According to r2SCAN+rVV10, Ni₂·H₂O [Pma2, orthorhombic] has a volumetric mass density of 5.22 g/cc, an energy above the convex hull of competing phases of 219 meV per atom, a cohesive energy of 3.89 eV atom⁻¹ and a total density of states (TDOS) at EF of 0.47 per eV per atom.